{"compound": "MoN", "space_group": "P63/mmc, no. 194", "system": "biaxially strained by +2.4% in the (11-20) plane", "method": "r²SCAN", "remark": "without LO-TO splitting", "top zone-centre optical mode [cm^-1]": 559}
{"compound": "CaPdTe", "space_group": "I41md, no. 109", "method": "r²SCAN", "remark": "without LO-TO splitting", "top zone-centre optical mode [cm^-1]": 197}